DFT results

Cl/Cu(100) with 11.8 Cl atoms nm⁻² adsorbed on the originally clean surface, 1.01 nm² surface cell by r2SCAN+rVV10 (remark: a rebuilt layer, which a real surface needn't reach; from a provisional projection) => initial mean ICOHP of intact Cu–Cu backbonds, surface Cu later bonded to 2 added Cl -0.90 eV, mean ICOHP of remaining copper–copper back bonds after the modification at surface Cu attached to 2 added Cl -0.79 eV